Simulation summary

crystal  space group  functional  F_vib(50 K) [meV per atom]  F_vib(100 K) [meV per atom]  F_vib(200 K) [meV per atom]  F_vib(298 K) [meV per atom]  F_vib(600 K) [meV per atom]  F_vib(1000 K) [meV per atom]
AgMnV2O7  C2  r2SCAN+U  68  65  53  33  -62  -243
C15 NbCo2  -  r2SCAN meta-GGA  36  34  19  -7  -127  -345
Nd3FeO6  #36  r2SCAN+U  57  55  44  25  -71  -255
alpha-cadmium sulphate  -  r2SCAN meta-GGA  87  84  73  55  -32  -200
In3Te2Se  #139  r2SCAN+rVV10  14  5  -28  -73  -256  -560
K2FeF5  #62  r2SCAN+U  42  39  23  -3  -123  -340
BaY2ZnO5  #62  r2SCAN meta-GGA  52  50  39  19  -82  -273
HfFeGe  #189  r2SCAN meta-GGA  32  29  12  -16  -146  -376
PtSn3S8  #166  r2SCAN+rVV10  41  39  24  0.0  -115  -326
KCrP2S7  C2  r2SCAN meta-GGA  47  43  27  2  -114  -326
cubic barium chloride  -  r2SCAN+rVV10  22  17  -8  -44  -200  -466
Bi2Mg4O9  #165  r2SCAN meta-GGA  68  67  59  45  -34  -196
MgSbF6  #148  r2SCAN meta-GGA  47  44  30  6  -105  -310
C8H10Br2MnN4O2  C2/c  r2SCAN+rVV10  189  187  179  167  106  -14
WRh3  P63/mmc  r2SCAN meta-GGA  32  29  13  -15  -142  -370
dehydrated K-natrolite (K2Al2Si3O10)  -  r2SCAN meta-GGA  88  86  76  60  -21  -180
Hf3Pd4Bi2Sb2  #121  r2SCAN meta-GGA  23  18  -6  -41  -193  -455
Ag5Cr2F12  #12  r2SCAN+U  42  38  21  -7  -131  -353
Ca3VN3  #63  r2SCAN meta-GGA  60  58  49  32  -60  -237
orthorhombic lead(II) oxide  -  r2SCAN+rVV10  39  34  13  -17  -150  -385
C14H14CoN2O8  #2  r2SCAN+rVV10  197  196  191  182  136  36
Gd5Ru2O12  #12  r2SCAN meta-GGA  61  59  49  32  -59  -237
Cd2OS  #8  r2SCAN meta-GGA  38  33  13  -17  -150  -384
Sr2MnMoO6  #87  r2SCAN+U  57  56  45  25  -71  -256